Simulation summary

Q: What does PBEsol give for TaTiFe4 (F-43m)?
A: The magnetization M is 0.7 μB/atom.

Q: What does PBEsol give for In2SbBi (P-4m2)?
A: The cell volume per atom is 36 A^3/atom.

Task: estimate the r2SCAN result for NaSiH (P21/m).
Answer: formation energy -0.1 eV/atom

Q: What does PBEsol give for CuAgB2S4 (I-4)?
A: The bulk modulus B0 is 115 GPa.

Task: estimate the optB88-vdW result for Cu4Hg2SiGeS8 (Pm) (+1% uniaxial strain along [100], other dimensions held).
Answer: calculated smallest valence-to-conduction band gap at the same k-point 0.268 eV

Task: estimate the HSE06 result for Li3Tl (Fm-3m) (+1% biaxial strain in the (111) plane, other dimensions held).
Answer: minimum optical phonon frequency ω_min at the Γ point (imaginary modes negative) 176.5 1/cm

Q: What does HSE06 give for Ta2GeC (P63/mmc)?
A: The calculated Eg is 0.0 eV.

Task: estimate the r2SCAN result for CsK2ScP2O8 (P-3m1) (remark: without LO-TO splitting).
Answer: ω_max(Γ) 1161 1/cm

Q: What does PBEsol give for Be2Mg2STe3 (Pmm2)?
A: The bulk modulus B0 is 52 GPa.

Q: What does HSE06 give for TiCu3Al2 (P4/mmm)?
A: The bulk modulus B0 is 126 GPa.

Task: estimate the PET-MAD-S 1.6 (machine-learned potential) result for Mg3Cu2In (P4/mmm) ((001) plane strained biaxially by -1.5%).
Answer: cell volume per atom 17 A^3/atom

Task: estimate the r2SCAN result for Zr2PdZn3In2 (P-4m2).
Answer: DOS near EF (about ±0.2 eV) 0.418 states/eV per atom